{"compound": "second transition state in the aqueous cleavage of the Ga-P bond of Ga(OH)2(H2O)-PH2 (a cluster model of GaP) by acetic acid", "system": "3 further explicit waters, etchant at 1 mol/L, a path on which the metal first binds the new group; at this point: H transfer", "method": "ωB97M-V/SMD//B3LYP-D4", "Ga-P Wiberg bond order (bond to the leaving group)": 0.78, "intrinsic atomic orbital charge on the central Ga [e]": 1.15, "intrinsic atomic orbital charge on the leaving P [e]": 0.04}
{"compound": "the gas-phase protolysis BCl3 + CH3OH → BCl2OCH3 + HCl", "method": "transition-state theory with Eckart tunneling on ωB97M-V//ωB97X-D3(BJ)", "remark": "this method missed its lab check on rates", "log10 of the rate constant in cm³ molecule⁻¹ s⁻¹ (100 °C, high-pressure limit)": -16.9, "log10 of the rate constant in cm³ molecule⁻¹ s⁻¹ (200 °C, high-pressure limit)": -16.3, "log10 of the rate constant in cm³ molecule⁻¹ s⁻¹ (300 °C, high-pressure limit)": -15.8, "log10 of the rate constant in cm³ molecule⁻¹ s⁻¹ (400 °C, high-pressure limit)": -15.5}
{"compound": "elemental silicon", "system": "Sb(Si) defect, defect charge of +1", "method": "r2SCAN", "distance from Sb to Si (the 4 nearest Si) [Å]": 2.56, "stretching force constant between Sb and Si (the 4 nearest Si) [eV/Å²]": 7.2}
{"compound": "cyclo[CCHCH(O)CHCHCH]* + O* → cyclo[CCCH(O)CHCHCH]* + OH* on Ru(10-15)", "method": "rev-vdW-DF2", "remark": "this method missed its lab check", "activation barrier from the separately adsorbed reactants [eV]": 1.26}